YZrAs2 [No. 166] by r2SCAN meta-GGA => phonon-limited resistivity at 300 K along the best direction in r2SCAN 26.52 μΩ cm, ratio of the highest to the lowest resistivity by direction in r2SCAN 1.04, phonon-limited resistivity at 77 K by Ziman's formula in r2SCAN 4.16 μΩ cm, rise of the phonon-limited resistivity with temperature at 300 K in r2SCAN 0.361 % per K, Drude lifetime of the electrons at 300 K in r2SCAN 8.3 fs, plasma energy in r2SCAN 4.69 eV